First-principles data

[PBE] LiSrBiTe (I4/mmm): net magnetic moment = 0.00 μB per atom
[r2SCAN] SrHgF4 (C2/c): net magnetic moment = 0.00 μB per atom